## Li3Cr2Zn3 (space group P4mm), +0.5% biaxial strain in the (001) plane
DFT (PBE) results
magnetization M: 0.95 μB per atom

## ordered Sc0.5Ga0.5N (space group P4/mmm)
DFT (PBEsol) results
V/N: 10.4 Å^3/atom

## CoAg2Al (space group P3m1), under uniaxial strain of +1.5% in the [11-20] direction, other dimensions fixed
DFT (PBEsol) results
mean nearest-neighbour (NN) spacing: 2.570 Å
minimum first-shell distance around Al: 2.410 Å
longest Al–X distance (X = first-shell neighbor): 2.412 Å

## AlGe2TaO6 (space group Fm-3m), in the unit cell of ScGe2TaO6
DFT (PBE) results
calculated Eg: 1.75 eV

## ordered Mo0.5W0.5Te2 (space group C2/m), [010] axis strained uniaxially by +1.2%
rev-vdW-DF2 results
remark: doubtful
harmonic mean of the directional hole effective masses: 1.438 mₑ

## In5PAs4 (space group R3m)
HSE06 hybrid DFT results
calculated Eg: 0.53 eV

## TlFeHfF7 (space group Cmcm)
PBE+U results
V/N: 15.4 Å^3/atom

## cinnabar mercury telluride, (0001)-plane biaxial strain: -2%
DFT (PBE) results
harmonic mean of the directional hole effective masses: 0.636 mₑ
E_strain: 1.623 meV atom⁻¹
mean in-plane stress (negative in compression): -0.402 GPa
lab value: unstrained HgTe (F-43m): hole mass = 0.5 m_e

## Cs2PdCl4 (cesium tetrachloropalladate(II)) (space group P4/mmm), in the unit cell of Tl2PdCl4
r2SCAN meta-GGA results
frequency of the lowest Γ-point optical mode (negative values denote imaginary frequencies): 71.27 1/cm

## Al4Se3S (space group P3m1), +2.4% biaxial strain in the (0001) plane
r2SCAN+D3(BJ) results
V/N: 24.9 Å^3/atom

## Ba2TiPbO6 (space group I4/m), in the unit cell of Ba2ZrPbO6
DFT (PBEsol) results
frequency of the lowest Γ-point optical mode (negative values denote imaginary frequencies): 26.56 1/cm

## CsCl-type GaRu
revPBE results
B0: 178 GPa

## B1 potassium fluoride, [111] axis strained uniaxially by +1.5%
GW (G0W0 from LDA) results
calculated Eg: 10.14 eV
lab value: unstrained KF (rocksalt, Fm-3m): band gap = 10.7 eV

## ordered Zn0.25Cd0.75O (space group P-43m), (001) plane strained biaxially by +1%, remaining dimensions unchanged
PET-OMat-S+D3(BJ) (machine-learned potential) results
E_strain: 2.063 meV atom⁻¹
mean in-plane stress (negative in compression): 2.101 GPa

## rhombohedral Sb (space group R-3m), -1% uniaxial strain along [11-20]
PET-OMAD-S (machine-learned potential) results
E_strain: 0.553 meV atom⁻¹
uniaxial stress σ (positive in tension): -0.588 GPa

## In3Ga2AlN6 (space group Cm)
PET-OMAD-S (machine-learned potential) results
B0: 155 GPa